First-principles data

We ran DFT-r2SCAN on Zn impurity at the Σ5 (210)[001] symmetric tilt grain boundary in face-centered cubic Rh (one solute atom per 0.81 nm²) (remark: not checked against measurements; the host has moments that may be an artifact) and found that its energy change on moving the solute from a substitutional site in bulk Rh to its most stable site on either fracture surface is -0.92 eV.